Calculated properties

Calculations on Sr2SiMnO6 (space group P-3m1) with PBE0 (remark: not the ground state) yield a calculated energy gap of 4.46 eV.